{"formula": "CuAgZnSnS4", "sg": "P21", "xc": "r²SCAN", "average bond length from Cu to its 4 closest atoms [Å]": 2.296, "average bond length from Ag to its 4 closest atoms [Å]": 2.552}
{"formula": "CuAg3O4 (copper silver oxide)", "sg": "No. 69", "xc": "r²SCAN", "average bond length from Cu to its 4 closest atoms [Å]": 1.868}
{"formula": "CuAgZnSiSe2Te2", "sg": "No. 5", "xc": "HSE", "average bond length from Cu to its 4 closest atoms [Å]": 2.517, "average bond length from Ag to its 4 closest atoms [Å]": 2.688}
{"formula": "CuAgAu2In2Al2Te8", "sg": "No. 5", "xc": "HSE", "average bond length from Cu to its 4 closest atoms [Å]": 2.618, "average bond length from Ag to its 4 closest atoms [Å]": 2.763}